Simulation summary

Mo(110) + (2×1)-O(3-fold hollow) at θ = 1/2, butanethiol adsorbed, 10 Pa gas pressure, 1.12 nm² cell by transition-state theory on r2SCAN+rVV10 (remark: not checked against measurements) => base-10 logarithm of the equilibrium fractional coverage of the intact adsorbate at 250 °C, without reactions -0.6
a-Al2O3 with an OH site density of 7.2 sites/nm², MoO2Cl2 adsorbed on a full inhibitor layer of chlorotrimethylsilane (bound by SiMe3Cl + H* → SiC3H9* + HCl; 2.7 per nm²), less one molecule per cell,, 10 Pa gas pressure, 1.11 nm² cell by transition-state theory on HSE06-D3(BJ)//r2SCAN+rVV10 (remark: not checked against measurements; one patch of a glass that a learned potential made; the slab has a lower form; with estimated vibrations) => base-10 logarithm of the equilibrium fractional coverage of the intact adsorbate at 400 °C, without reactions -4.8
Cu2O(100) with 5.6 bridging OH/nm² (model of native copper oxide), MoCl5 adsorbed on a full inhibitor layer of acetic acid (bound by AcOH + OH* → C2H3O2* + H2O; 5.6 per nm²), less one molecule per cell,, 10 Pa gas pressure, 1.43 nm² cell by transition-state theory on HSE06-D3(BJ)//r2SCAN+rVV10 (remark: not checked against measurements; with estimated vibrations) => base-10 logarithm of the equilibrium fractional coverage of the intact adsorbate at 400 °C, without reactions -2.3
amorphous HfO2 with 6.7 OH per nm², (cyclopentadienyl)tris(dimethylamido)hafnium adsorbed on a full inhibitor layer of methanethiol (bound by MeSH + OH* → CH3S* + H2O; 3.3 per nm²), 1.19 nm² cell, gas at 10 Pa by transition-state theory on rev-vdW-DF2//r2SCAN+rVV10 (remark: not checked against measurements; one patch of a glass that a learned potential made; with estimated vibrations) => base-10 logarithm of the equilibrium fractional coverage of the intact adsorbate at 250 °C, without reactions -7.6
TiN(100) (clean surface), tricarbonyl(cycloheptatriene)molybdenum adsorbed on a full inhibitor layer of butanal (bound by butanal → C4H7O* + ½ H2; 5.6 per nm²), less one molecule per cell,, 10 Pa gas pressure, 1.78 nm² cell by transition-state theory on optB88-vdW//r2SCAN+rVV10 (remark: not checked against measurements; with estimated vibrations) => base-10 logarithm of the equilibrium fractional coverage of the intact adsorbate at 250 °C, without reactions -6.9
clean (0001) facet of Ru, RuO4 adsorbed on a full inhibitor layer of benzaldehyde (bound by benzaldehyde → C7H5O* + ½ H2; 2.5 per nm²), less one molecule per cell,, 10 Pa gas pressure, 1.57 nm² cell by transition-state theory on optB88-vdW//r2SCAN+rVV10 (remark: not checked against measurements; the adsorbed precursor has a lower state, perhaps behind a barrier; with estimated vibrations) => base-10 logarithm of the equilibrium fractional coverage of the intact adsorbate at 250 °C, without reactions 0.0
amorphous Si3N4 with 4.3 NH2 and 4.3 NH per nm², tricarbonyl(trimethylenemethane)ruthenium adsorbed on a full inhibitor layer of dichlorodimethylsilane (bound by SiMe2Cl2 + H* → SiC2H6Cl* + HCl; 2.6 per nm²), 1.16 nm² cell, gas at 10 Pa by transition-state theory on ωB97M-V//r2SCAN+rVV10 (remark: not checked against measurements; one patch of a glass that a learned potential made; the slab has a lower form; with estimated vibrations) => base-10 logarithm of the equilibrium fractional coverage of the intact adsorbate at 250 °C, without reactions -8.6
a-SiO2 with an OH site density of 4.1 sites/nm², triethylaluminium adsorbed, 10 Pa gas pressure, 1.45 nm² cell by transition-state theory on optB88-vdW//r2SCAN+rVV10 (remark: not checked against measurements; one patch of a glass that a learned potential made; the slab has a lower form) => base-10 logarithm of the equilibrium fractional coverage of the intact adsorbate at 250 °C, without reactions -4.5
hydroxylated m-ZrO2(-111) with 4.5 × 10¹⁴ bridging OH/cm², tricarbonyl(trimethylenemethane)ruthenium adsorbed on a full inhibitor layer of (dimethylamino)trimethylsilane (bound by SiMe3(NMe2) + H* → SiC3H9* + C2H7N; 3.0 per nm²), 10 Pa gas pressure, 1.33 nm² cell by transition-state theory on HSE06-D3(BJ)//r2SCAN+rVV10 (remark: not checked against measurements; with estimated vibrations) => base-10 logarithm of the equilibrium fractional coverage of the intact adsorbate at 250 °C, without reactions -9.6
Si(100)-(2×1), with one H on each dimer atom, acetic acid adsorbed, 1.18 nm² cell, gas at 10 Pa by transition-state theory on HSE06-D3(BJ)//r2SCAN+rVV10 (remark: not checked against measurements) => base-10 logarithm of the equilibrium fractional coverage of the intact adsorbate at 250 °C, without reactions -8.9
bare NiSi(010) slab cut from the Pnma cell with b as its shortest edge, HfCl4 adsorbed on a full inhibitor layer of (dimethylamino)trimethylsilane (bound by SiMe3(NMe2) → SiC5H14N* + ½ H2; 0.9 per nm²), 10 Pa gas pressure, 1.13 nm² cell by transition-state theory on optB88-vdW//r2SCAN+rVV10 (remark: not checked against measurements; the slab has a lower form; with estimated vibrations) => base-10 logarithm of the equilibrium fractional coverage of the intact adsorbate at 250 °C, without reactions -0.4
clean (111) facet of Cu, (cyclopentadienyl)tris(dimethylamido)hafnium adsorbed on a full inhibitor layer of 3-hexyne (bound by hexyne → C6H9* + ½ H2; 2.7 per nm²), 10 Pa gas pressure, 1.48 nm² cell by transition-state theory on optB88-vdW//r2SCAN+rVV10 (remark: not checked against measurements; the inhibitors move aside, over an unknown barrier; with estimated vibrations) => base-10 logarithm of the equilibrium fractional coverage of the intact adsorbate at 250 °C, without reactions -5.7
a-Ta2O5 with an OH site density of 4.7 sites/nm², tricarbonyl(trimethylenemethane)ruthenium adsorbed on a full inhibitor layer of butanethiol (bound by BuSH + OH* → C4H9S* + H2O; 3.1 per nm²), 10 Pa gas pressure, 1.27 nm² cell by transition-state theory on r2SCAN+rVV10 (remark: not checked against measurements; one patch of a glass that a learned potential made; the slab has a lower form; with estimated vibrations) => base-10 logarithm of the equilibrium fractional coverage of the intact adsorbate at 250 °C, without reactions -7.8
AlN(0001), with NH2 on three in four of the top Al atoms and NH3 on the rest, trimethoxy(propyl)silane adsorbed, 1.00 nm² cell, gas at 10 Pa by transition-state theory on rev-vdW-DF2//r2SCAN+rVV10 (remark: not checked against measurements; the polar slab has an unscreened field) => base-10 logarithm of the equilibrium fractional coverage of the intact adsorbate at 250 °C, without reactions -8.0
clean (110) facet of W, tetrakis(dimethylamido)hafnium adsorbed on a full inhibitor layer of butanoic acid (bound by nPrCOOH → C4H7O* + O* + ½ H2; 4.0 per nm²), 10 Pa gas pressure, 1.48 nm² cell by transition-state theory on r2SCAN+rVV10 (remark: not checked against measurements; with estimated vibrations) => base-10 logarithm of the equilibrium fractional coverage of the intact adsorbate at 250 °C, without reactions -6.7
clean (0001) facet of Co, HfCl4 adsorbed on a full inhibitor layer of 3-hexyne (bound by hexyne → C6H9* + ½ H2; 3.4 per nm²), less one molecule per cell,, 10 Pa gas pressure, 1.47 nm² cell by transition-state theory on r2SCAN+rVV10 (remark: not checked against measurements; with estimated vibrations) => base-10 logarithm of the equilibrium fractional coverage of the intact adsorbate at 250 °C, without reactions -7.1
amorphous MoO3 with 4.1 OH per nm² (a model of molybdenum's native oxide), bis(cyclopentadienyl)dimethylhafnium adsorbed, 1.46 nm² cell, gas at 10 Pa by transition-state theory on rev-vdW-DF2//r2SCAN+rVV10 (remark: not checked against measurements; one patch of a glass that a learned potential made) => base-10 logarithm of the equilibrium fractional coverage of the intact adsorbate at 250 °C, without reactions -7.7
a-TiO2 with an OH site density of 4.1 sites/nm², MoO2Cl2 adsorbed on a full inhibitor layer of butanethiol (bound by BuSH + OH* → C4H9S* + H2O; 2.7 per nm²), 10 Pa gas pressure, 1.46 nm² cell by transition-state theory on HSE06-D3(BJ)//r2SCAN+rVV10 (remark: not checked against measurements; one patch of a glass that a learned potential made; with estimated vibrations) => base-10 logarithm of the equilibrium fractional coverage of the intact adsorbate at 400 °C, without reactions -2.8